First-principles data

formula  case  theory  remark  ¹¹⁵In quadrupolar coupling constant C_Q [MHz]  η_Q
a-In-Ga-O (cation ratio In:Ga = 3:1)  In atom (bonded to 6 O at 2.11 to 2.41 Å), defect-free, quenched sample 8  r2SCAN meta-GGA  such values missed their lab check, which had only other elements; a learned potential made the glass  -139  0.85